We ran MACE-MPA-0 (machine-learned potential) on a freestanding sheet of ZrMo₂O₈ (uniaxially strained in-plane by +3.2%, normal to a shortest lattice vector, remaining dimensions unchanged) and found that its E_strain is 5.160 meV/atom and its uniaxial stress (tension positive) is 1.851 N/m.
We ran HSE06 on NbN (space group I4₁md, tetragonal) and found that its theoretical direct band gap is 1.229 eV.
When AlB₃As₄ (space group P6̄m2, hexagonal) is calculated with SevenNet-l3i5+D3(BJ) (machine-learned potential), the V/N is 19.4 Å^3/atom.
We ran HSE06 on a freestanding sheet of Mn₂AsPS₆ (under an in-plane biaxial strain of +3%) and found that its theoretical energy gap is 0.00 eV.